At the transition-state theory on rev-vdW-DF2//r²SCAN+rVV10 (no better than guessing on published processes) level, the initial uptake of bis(acetylacetonato)dicarbonylruthenium with no inhibitor on unterminated Ru(0001) versus AlN(0001) bearing three NH2 and one NH3 per four top-layer Al atoms (one on each atom) (under 10 Pa of precursor) (remark: this method missed its lab check on sticking probabilities; first steps on ideal surfaces, not a film's selectivity; this approach missed its lab check on selectivity; uptake on AlN may be too high; uptake on Ru(0001) may be too high) shows an orders of magnitude by which uptake on Ru(0001) is faster than on AlN at 150 °C of 14.6, an orders of magnitude by which uptake on Ru(0001) is faster than on AlN at 250 °C of 12.9 and an orders of magnitude by which uptake on Ru(0001) is faster than on AlN at 350 °C of 11.8.